DFT results

[HSEsol] Rb2Ba3Cu2Sb2S10 [No. 12]: calculated widest gap near the Fermi level = 2.325 eV, calculated gap between filled and empty levels = 2.325 eV
[r2SCAN] AgTaO3 [P4/mbm], (101) surface, 4.8 Å film (remark: doubtful: the cells may differ in a second way, such as a distortion that only some of them made, so their differences needn't come from the stated change): ionization potential = 6.41 eV
[PBEsol] Sc4Ag2CuAl [R-3m], neutral Cu-on-Al antisite, 32-atom cell: density of states within about 0.4 eV of the Fermi level = 0.915 states/eV per atom
[PBEsol] Hf2ZrAl [No. 123], neutral Zr vacancy defect, 32-atom cell, from the pure elements: formation energy = 2.40 eV
[HSE12s] Y3ZnGa2 [No. 123], (110) surface plane, 9.9 Å film: calculated band gap = 0.00 eV
[LDA] Zn2CdTe3 [No. 36], neutral H in an interstitial position, 36-atom cell: calculated widest gap near the Fermi level = 0.699 eV, calculated gap between filled and empty levels = 0.000 eV
[HSE06] Rb2NaAsF6 [No. 225], Cd substituting for Na, 1 in 4: calculated widest gap near the Fermi level = 3.777 eV, calculated gap between filled and empty levels = 0.000 eV
[HSE06] CaAuAs [P31m], Si substituting for As (next to 3 Au and 6 Ca), 1 in 9 (remark: doubtful: it includes the strain energy of another functional's geometry): substitution energy = 1.23 eV